[DFT-r2SCAN] ZnAl2SnN4 (#82) (remark: without LO-TO splitting): highest optical phonon frequency at Γ = 714 cm^-1